Computed values

adsorbate-free In2O3(111) in the bixbyite structure, C atom (bonded to H, N and C; one of 2 alike) of intact adsorbed pyridine, at a coverage of 0.56/nm² by r2SCAN ΔSCF on r2SCAN+rVV10 geometries (remark: not checked against measurements; less sure, as electrons probably drifted into a level that the hole pulls down) => ΔBE(C 1s) relative to C bonded to H, N and C in gaseous pyridine 0.07 eV, final-state (screening) part of the C 1s shift (relative to C bonded to H, N and C in gaseous pyridine) -1.40 eV
amorphous mixed oxide of indium, gallium and zinc in the atomic proportions 4:1:1, O atom (bonded to 4 In; 2.71 Å from the defect) at an O vacancy holding one H (charge -1; as H on metal; the missing O was bonded to 4 In; nearest metals In at 1.8 Å, In at 2.1 Å, In at 2.5 Å, In at 2.5 Å and Ga at 3.4 Å) by LAK on r2SCAN geometries (remark: such values missed their lab check; a learned potential made the glass; it may ionize in a larger cell; metals trap two of the electrons, and in HSE06 such forms are almost never as stable as charge +1; the sign means little, as η is near 1) => nuclear quadrupole coupling constant C_Q of ¹⁷O -2.32 MHz
Co substituting for Ru at the Σ5 (210)[001] symmetric tilt grain boundary in CsCl-type RuAl, 0.84 solute atoms per nm² by r²SCAN (remark: not checked against measurements; the functionals disagree on the sign) => lowest segregation energy relative to the same kind of site in bulk RuAl (negative if bound) -0.27 eV
BAs [F-43m], in shear on (111) along [1-10], other stresses relaxed by r²SCAN => strain energy at 1.4% shear strain 1.0 meV/atom, strain energy at 3.5% shear strain 6.4 meV/atom, strain energy at 7% shear strain 25.5 meV/atom, strain energy at 10.5% shear strain 56.7 meV/atom, strain energy at 14% shear strain 99.0 meV/atom, strain energy at 17.5% shear strain 150.3 meV/atom
amorphous In-Ga-O with In:Ga = 1:5, O atom (bonded to 1 In and 2 Ga at 1.81 to 2.13 Å), defect-free quenched configuration #4 by r2SCAN with semicore states (remark: such values missed their lab check; a learned potential made the glass) => nuclear quadrupole coupling constant C_Q of ¹⁷O 4.75 MHz
reaction Cu(hfac)(vtms)* → Cu(CF3C(O)CC(CF3)O)(vtms)* + H* on Al-terminated θ-CuAl2(001) precovered with 5.5 C2H5 per nm², 1.83 nm² cell, hfac: hexafluoroacetylacetonate, vtms: vinyltrimethylsilane, SiC5H12 by rev-vdW-DF2 (remark: this method missed its lab check on clean surfaces' barriers; the surface itself rearranges; the layer rearranges into a higher form than its reference, and a lower one may exist; it binds differently on the clean surface) => ETS(covered) − ETS(clean), both relative to the gas phase 4.00 eV
amorphous Ga-Zn-O with Ga:Zn = 2:1, O atom (neighbours Ga at 1.84 Å (which has 4 O), Ga at 1.87 Å (3 O), Zn at 1.95 Å (4 O); 2.62 Å from the defect) at an O vacancy holding two H (charge 0; as two H on metals; the missing O was bonded to 2 Ga and 1 Zn; nearest metals Ga at 1.7 Å, Ga at 1.9 Å, Zn at 2.0 Å, Zn at 3.0 Å and Ga at 3.1 Å) by LAK ΔSCF on r2SCAN geometries (remark: not checked against measurements; a learned potential made the glass) => XPS chemical shift ΔEb of the O 1s level relative to its mean in the defect-free film -0.06 eV
bare Ru(0001), band of the symmetric C-H stretch of CH2 bonded to C and Zn (one mode per cell) at the reacting site after the step ZnEt2 → ZnEt* + Et*, 1.0 nm² cell by r2SCAN+rVV10 (remark: such values missed their lab check in r2SCAN+rVV10; the product may have lower forms) => harmonic vibrational frequency 3011 cm^-1, anharmonicity-corrected wavenumber (Morse model) 2879 cm^-1, harmonic wavenumber ν̃ of the deuterated analogue (D instead of H) 2186 cm^-1
SiFI2* → SiFI* + I* on the Ni/Si-terminated NiSi(010) surface (lattice parameters b < a < c) by r2SCAN+rVV10//rev-vdW-DF2 (remark: not checked against measurements) => reaction energy at infinite separation of the adsorbed species -1.05 eV
hydroxylated wurtzite ZnO(0001), with 5.6 bridging OH per nm², surface Zn atom (bonded to 3 O, and to N of the adsorbate; 1.2 Å below the adsorbate-free surface's top heavy atom; one of 2 alike) beside the adsorbed product of the step OH* + NH3 → NH2* + H2O, coverage 0.92 per nm² by r2SCAN ΔSCF on r2SCAN+rVV10 geometries (remark: the slab has an unscreened polarization field; the slab's own field lowers the top's lines by roughly 0.2 eV against the substrate's; its calibration, in a metal, may not carry over; the product may have lower forms) => EB(Zn 2p3/2) (adsorbate-free surface E_vac = 0, calibrated to one experimental line) 1024.19 eV
amorphous In-Ga-O with In:Ga = 2:1, O atom (bonded to 2 In and 1 Ga at 1.86 to 2.14 Å), defect-free quenched configuration #8 by LAK on r2SCAN geometries (remark: such values missed their lab check; a learned potential made the glass) => nuclear quadrupole coupling constant C_Q of ¹⁷O 4.98 MHz
reaction AlCpI2* → AlCpI* + I* on Al/Rh-terminated RhAl(110) by harmonic transition-state theory on rev-vdW-DF2 (remark: this method missed its lab check on barriers; an adsorbate's ring lies on the surface, and has nearly left its metal) => log10 of the forward rate constant in s⁻¹ at 200 °C 11.3, log10 of the forward rate constant in s⁻¹ at 300 °C 11.5, log10 of the forward rate constant in s⁻¹ at 400 °C 11.7, log10 of the reverse reaction rate per site in s⁻¹ at unit coverages and 300 °C 6.8
substitutional Co (on Si) at the (113) twin interface in Strukturbericht C54 TiSi2, coverage of 2.79 solute atoms per nm², with c the longest axis and a the shortest by r²SCAN (remark: the solute changed the boundary's structure) => closest Co-Si approach 2.24 Å, closest Co-Ti approach 2.58 Å, Bader charge qB of the Co impurity -0.98 e, normal expansion relative to the clean grain boundary -0.18 Å
amorphous Ga-Zn-O with Ga:Zn = 1:1, O atom (bonded to 1 Ga and 3 Zn at 1.88 to 2.12 Å), defect-free quenched configuration #7 by LAK on r2SCAN geometries (remark: such values missed their lab check; a learned potential made the glass) => nuclear quadrupole coupling constant C_Q of ¹⁷O 1.54 MHz
NbC [Fm-3m], Ag migration by the vacancy mechanism, on Nb's site, paired with a vacancy of Nb by r²SCAN => net Bader charge of the Ag atom in the transition state -0.09 e, Ag magnetic moment at the saddle point 0 μ_B, saddle-point relaxation volume 5.7 Å³, minimum Ag-C distance at the transition state 2.39 Å, minimum Ag-Nb distance at the transition state 2.79 Å
θ-aluminum oxide, defect pair of an aluminum vacancy and hydrogen in an interstitial position, charge -1, spin 1/2, on the Al site with 4 O at a mean 1.77 Å, about Cs symmetry, nucleus: O with 4 Al at 1.80 to 2.02 Å, 2.61 Å from the atom with the most spin, mean of 2 alike by HSE => p-projected spin magnetization within the atom's PAW sphere 0.026 electrons